First-principles data

At the GLLB-SC level, cubic SnCaSr [F-43m, cubic] shows a calculated E<sub>g</sub> of 1.61 eV.
At the r²SCAN0 level, trigonal Ga<sub>2</sub>AsSb [P3m1, trigonal] (under 2 GPa pressure) shows a calculated E<sub>g</sub> of 1.03 eV. Measurements on GaAs0.5Sb0.5 (alloy, F-43m) at ambient pressure find a band gap of 0.81 eV.
At the B1WC level, rhombohedral gallia [R3m, rhombohedral] (ε<sub>biax</sub> = -1.5% in the (0001) plane, all other strains zero) shows a calculated E<sub>g</sub> of 3.75 eV. When unstrained Ga2O3 (monoclinic, C2/m) is measured, the band gap is 4.9 eV.
At the HSE06 hybrid DFT level, cubic Zn<sub>2</sub>HfMg [Fm-3m, cubic] shows a calculated E<sub>g</sub> of 0.00 eV.
According to M05, Pb3SrTa2O9 [P63/m] has a calculated E<sub>g</sub> of 4.42 eV.
At the evGW0@r²SCAN level, h-boron nitride (+1.2% [1-100] uniaxial strain) shows a calculated E<sub>g</sub> of 6.05 eV. When unstrained BN (hexagonal, P63/mmc) is measured, the band gap is 6.4 eV (approximate).
According to r²SCAN+rVV10, orthorhombic ZrY<sub>3</sub>N<sub>4</sub> [Cmmm, orthorhombic] has a calculated E<sub>g</sub> of 0.00 eV.
At the WC level, orthorhombic AlRu<sub>3</sub>Ti<sub>4</sub> [Pmmm, orthorhombic] shows a calculated E<sub>g</sub> of 0.00 eV.
At the DD-r²SCANH level, Ba3BPO3 [P63/mmc] shows a calculated E<sub>g</sub> of 2.96 eV.
According to HSE06 hybrid DFT, cubic niobium mononitride [Pm-3m, cubic] has a calculated E<sub>g</sub> of 0.00 eV. Experimentally, NbN (δ, cubic, Fm-3m) has a band gap of 0 eV (a metal, no gap).
According to r2SCAN meta-GGA, monoclinic InHf [P2<sub>1</sub>/m, monoclinic] has a calculated E<sub>g</sub> of 0.00 eV.
According to HSE12s, Ag2HgGeSSe3 [Cm] (-0.5% biaxial strain in the (001) plane) has a calculated E<sub>g</sub> of 0.90 eV.
According to MN12-SX, Mg2SSe [R-3m] (-3% biaxial strain in the (0001) plane) has a calculated E<sub>g</sub> of 3.24 eV.
At the GGA-PBEsol level, rhombohedral BiCsSTe [R3m, rhombohedral] shows a calculated E<sub>g</sub> of 1.30 eV.
At the DFT-LDA level, tetragonal CuAuPd<sub>2</sub> [P4/mmm, tetragonal] shows a calculated E<sub>g</sub> of 0.00 eV.
At the HSEsol level, La2PtAl3 [R-3m] (at 1 GPa) shows a calculated E<sub>g</sub> of 0.00 eV.
At the HSE06 hybrid DFT level, tetragonal AuIrSc<sub>4</sub> [P4/mmm, tetragonal] (using the Ti<sub>4</sub>IrAu cell parameters) shows a calculated E<sub>g</sub> of 0.00 eV.
According to r2SCAN meta-GGA, monoclinic Ga<sub>3</sub>Hg<sub>3</sub>Sb<sub>2</sub>AsTe<sub>3</sub> [Cm, monoclinic] has a calculated E<sub>g</sub> of 0.00 eV.
According to r2SCAN meta-GGA, hexagonal WTaSe<sub>2</sub>Te<sub>2</sub> [P-6m2, hexagonal] has a calculated E<sub>g</sub> of 0.00 eV.
According to r2SCAN meta-GGA, Zr2N2Te [P63/mmc] (+1% biaxial strain in the (0001) plane) has a calculated E<sub>g</sub> of 0.00 eV.
At the HSE06 hybrid DFT level, monoclinic NiRhHg<sub>3</sub>Mg [C2/m, monoclinic] (under 8 GPa pressure) shows a calculated E<sub>g</sub> of 0.00 eV.
According to HSE06 hybrid DFT, monoclinic Bi<sub>3</sub>Mg<sub>2</sub>As [C2, monoclinic] has a calculated E<sub>g</sub> of 0.54 eV.
At the HISS level, rhombohedral SnPb<sub>3</sub>S<sub>4</sub> [R-3m, rhombohedral] (-1.2% equibiaxial strain in (0001)) shows a calculated E<sub>g</sub> of 0.43 eV.
According to DD-RSH-CAM, tetragonal CdLiRbS<sub>2</sub> [I-4m2, tetragonal] has a calculated E<sub>g</sub> of 3.91 eV.
According to HSEsol, monoclinic W<sub>5</sub>MoNb<sub>4</sub>Al<sub>2</sub> [Cm, monoclinic] has a calculated E<sub>g</sub> of 0.00 eV.
According to r2SCAN meta-GGA, tetragonal Ag<sub>3</sub>PdTi<sub>4</sub> [P4/mmm, tetragonal] (using the Sc<sub>4</sub>PdAg<sub>3</sub> cell parameters) has a calculated E<sub>g</sub> of 0.00 eV.
At the HSE06 hybrid DFT level, trigonal Zn<sub>3</sub>MgSe<sub>2</sub>Te<sub>2</sub> [P3m1, trigonal] (under 8 GPa pressure) shows a calculated E<sub>g</sub> of 1.99 eV.
At the HSE12s level, orthorhombic Hg<sub>2</sub>Be<sub>2</sub>STe<sub>3</sub> [Pmm2, orthorhombic] shows a calculated E<sub>g</sub> of 0.97 eV.
At the TASK level, orthorhombic TlRb<sub>2</sub>I<sub>3</sub> [Immm, orthorhombic] shows a calculated E<sub>g</sub> of 5.08 eV.
According to HSE06 hybrid DFT, orthorhombic AlInPAs [Pmm2, orthorhombic] has a calculated E<sub>g</sub> of 1.84 eV.
According to vdW-DF2, tetragonal SnInCu<sub>2</sub>Ag<sub>2</sub> [I4mm, tetragonal] has a calculated E<sub>g</sub> of 0.00 eV.
At the LMBJ level, rhombohedral lanthanum gallate [R-3c, rhombohedral] (-3% [0001] uniaxial strain) shows a calculated E<sub>g</sub> of 4.52 eV. Measurements on unstrained LaGaO3 (orthorhombic perovskite, Pnma) find a band gap of 4.4 eV.